Simulation summary

the aqueous cleavage of the Si-H bond of Si(SiH3)3-H (a cluster model of silicon) by OH⁻ (2 further explicit waters, etchant at 1 mol/L, an alternative to the lowest path found, associative path) was studied in LC-ωPBE-D3(BJ)/SMD//B3LYP-D4 (remark: this method missed its lab check), where its ΔG‡ at 25 °C (maximum rise in G from the reactants or any prior minimum) equals 75.3 kJ mol⁻¹. the aqueous oxidation of the Si-H bond of SiH2(CH3)-H (a cluster model of hydrogen-rich SiC or SiCO) by peracetic acid (3 further explicit waters, etchant at 1 mol/L, an alternative to the lowest path found, one-step oxidation) was studied in LC-ωPBE-D3(BJ)/SMD//B3LYP-D4 (remark: this method missed its lab check), where its ΔG‡ at 25 °C (maximum rise in G from the reactants or any prior minimum) equals 162.1 kJ mol⁻¹. Within r2SCAN-D4/SMD//B3LYP-D4, the aqueous Si-Si bond oxidation reaction SiF3-SiH(SiH3)2 + H2O2 (cluster model of silicon) (3 further explicit waters, etchant at 1 mol/L, multistep oxidation) (remark: this method missed its lab check) is found to have a ΔG‡ at 25 °C (maximum rise in G from the reactants or any prior minimum) of 27.5 kJ mol⁻¹ and a lg(k/s⁻¹) per bond from Eyring theory at 25 °C and c(etchant) = 1 mol/L of 8.0. Within ωB97M-V/SMD//B3LYP-D4, Ta–O bond cleavage in TaO(OH)2-OTaO(OH)2 (a cluster model of Ta2O5) by H2PO4⁻ in aqueous solution (3 further explicit waters, etchant at 1 mol/L, an alternative to the lowest path found, a path on which the metal first binds the new group) (remark: this method missed its lab check; rough, as a constrained structure stands in for a saddle; the metal has fewer neighbors than in many solids, so may react far more easily than its film; the metal may hold too few waters; ωB97M-V's barriers on metals are below measured ones; forms with a further bridge, which can be much lower, were left out) is found to have a ΔG‡ at 25 °C (maximum rise in G from the reactants or any prior minimum) of 61.1 kJ mol⁻¹.